Calculated properties

Formula & Symmetry & Case & Functional & Result \\
\hline
MoTa (110) surface & Pmmm, No. 47 & 11.7 Å thin film & MACE-MPA-0 (machine-learned potential) & surface energy 3.07 J m⁻² \\
ordered MgGa₀.₅Al₁.₅O₄ & R3m, No. 160 & - & r2SCAN & cell parameter a 5.723 Å; unit-cell edge length c 14.16 Å \\
Sc₆SiZn₅ & Cmmm, No. 65 & - & PET-OMAD-S (machine-learned potential) & mean atomic volume 17.7 Å³/atom \\
Li₂MnS₄Sc & P2/m, No. 10 & neutral S-site vacancy (next to 3 Li, 2 Mn and 1 Sc), relative to the pure elements, supercell of 32 atoms & PBEsol & E_f 1.80 eV \\
MnNi₅ & - & film, in (10-10) orientation,, ~7 Å slab cut parallel to the {11-20} planes of the hexagonal parent structure & r2SCAN & average DOS within approximately ±0.2 eV of the Fermi level 0.899 states/eV per atom; spin polarisation near the Fermi level -56.27 %; maximum site-projected spin moment 3.586 μB \\
BeCN₂ (110) surface & I-42d, No. 122 & 5.4 Å thin film & HSE06 & ionization energy 7.40 eV \\
AuInLaPd & R3m, No. 160 & - & PBEsol & formation energy from the elements -0.71 eV per atom \\
As₃Ca₃Cu₆P₂Sb & P31m, No. 157 & - & MACE-MPA-0 (machine-learned potential) & G_VRH 20.24 GPa; Hill-averaged Young's modulus 54.52 GPa; max. Γ phonon freq. (computed cell) 272.7 cm⁻¹; mixing energy relative to CaCu₂AsSb and CaCu₂AsP in the P3m1 structure -1.981 meV atom⁻¹; VRH Poisson's ratio 0.347; polycrystalline P-wave velocity 4.111 km s⁻¹ \\